First-principles data

K2NaZnF6 (I4/m), Rb substituting for K, 1 in 6 / DFT-PBEsol / D(E) averaged from about 0.4 eV below to about 0.4 eV above E_F: 0.604 states/eV per atom
In3P2As (Pmn21, no. 31), (100) surface, thickness t = 8.4 Å / TASK / IP: 5.4 eV
TiV2Ru (F-43m, no. 216), neutral titanium monovacancy (v_{Ti}), 32-atom cell, μ_i = μ_i(pure element) / PET-OMAD-S (machine-learned potential) / E_form: 3.2 eV
arsenopyrite-type RhSb2, (001) surface, thickness t = 12.0 Å / DFT (r2SCAN) / average nearest-neighbor distance: 2.582 Å / slab thickness between the outermost nuclei: 10.10 Å / shortest interatomic distance: 2.511 Å
TiPd2 (I4/mmm), (001) surface, 12.9 Å film / BEEF-vdW / electron work function: 4.9 eV
Pb5STeSe3 (Imm2, no. 44) / hybrid DFT (HSE06) / Te–neighbour distance averaged over the 6 closest atoms: 3.181 Å
Fe2Pt9Zn (P4/mmm) / DFT (r2SCAN) / lattice parameter a: 3.893 Å / lattice parameter c: 11.65 Å
HgZn3S3Se (P3m1, no. 156), silver replacing mercury (Ag_{Hg}) (next to 4 S), dopant: Ag, 12.5% / PBEsol+D3(BJ) (remark: doubtful) / total magnetic moment per cell: 0.465 μ_B / highest spin moment of any atom: 0.065 μ_B
Sn3Si4Ge7 (R3, no. 146), antimony replacing germanium (Sb_{Ge}) (site 2 of 3), 1 in every 14 substituted / PET-OMat-S (machine-learned potential) / energy of substitution: 0.5 eV
Au3Ag (P-6m2), (11-20) surface, 4.3 Å film / DFT-PBEsol (remark: doubtful) / D(E) averaged from about 0.2 eV below to about 0.2 eV above E_F: 0.257 states/eV per atom
Hf2Zr2CN (Cmmm), (100) surface, 11.3 Å film / hybrid DFT (HSE06) / theoretical electronic band gap: 0.0 eV
Zr2CuGe4 (Cmcm, no. 63), silicon replacing germanium (Si_{Ge}) (site 3 of 4), dopant: Si, 6.25% / hybrid DFT (HSE06) / D(E) averaged from about 0.4 eV below to about 0.4 eV above E_F: 0.257 states/eV per atom
ScSbS3 (P21/m), sheet, 1 layer / EV93 / electron affinity: 4.3 eV
HfVSnS6 (Cm, no. 8) / r²SCAN+D3(BJ) / average layer-to-layer distance: 5.806 Å
Co2Ag2Cu3 (Cm, no. 8), lead replacing silver (Pb_{Ag}) (next to 4 Ag, 5 Co and 3 Cu), 1 in every 10 substituted / HSE12s / D(E) averaged from about 0.4 eV below to about 0.4 eV above E_F: 0.238 states/eV per atom
Y3Pd2Cd4 (C2/m, no. 12) / DFT (r2SCAN) / lattice parameter a: 13.64 Å / cell parameter along the b axis: 3.994 Å / lattice parameter c: 9.257 Å / crystallographic density D_x: 7.493 g/cm³ / average nearest-neighbor distance: 2.851 Å / ∠(a, c) of the conventional cell: 125.3 °